When MoRe₂S₄SeTe [Cm, #8] is calculated with rVV10, the V/N is 20.2 Å³/atom. When La₂MgY [P4mm, #99] (biaxial ε∥ = +1.6%, (001) plane) is calculated with SOGGA, the V/N is 30.7 Å³/atom. When NbRu₂Ta₂W [Cmmm, #65] (under uniaxial strain of -3% in the [001] direction) is calculated with PET-OMAD-S (machine-learned potential), the V/N is 15.7 Å³/atom. When K4GaBr5 [I4] (+1% biaxial strain in the (001) plane) is calculated with PET-MAD-S 1.6 (machine-learned potential), the V/N is 36.3 Å³/atom. When Nb₇Ta₂ [C2/m, #12] (biaxial ε∥ = -1%, (100) plane) is calculated with PET-MAD-S 1.6 (machine-learned potential), the V/N is 18.1 Å³/atom. When Ga₂S₂Te₂Zn [C2, #5] is calculated with HISS, the V/N is 25.7 Å³/atom. We ran HISS+SOC on Ba₂Hf₂O₇Sr [I4/mmm, #139] and found that its V/N is 15.4 Å³/atom. When Ge₇STe₆ [R3̄m, #166] is calculated with r2SCANh, the V/N is 25.5 Å³/atom. We ran PET-OMat-S (machine-learned potential) on GaLi₃ [Fm3̄m, #225] (biaxial ε∥ = -3.6%, (110) plane) and found that its V/N is 15.0 Å³/atom. When AlN₂Sc [P4̄m2, #115] is calculated with r2SCANh, the V/N is 12.3 Å³/atom. When Sc4S [R-3m] (at 1 GPa) is calculated with MS1, the V/N is 22.8 Å³/atom. We ran rVV10 on Cl₄MoO [I4, #79] and found that its V/N is 23.0 Å³/atom.